Computed values

Co at an interstitial site in diamond cubic elemental silicon (No. 227) (in the lowest form on its migration path) was studied in PBEsol (remark: a rival form or path lies close; the same calculation in r2SCAN missed its lab check), where its V_rel (q = 0) equals -2.2 Å^3.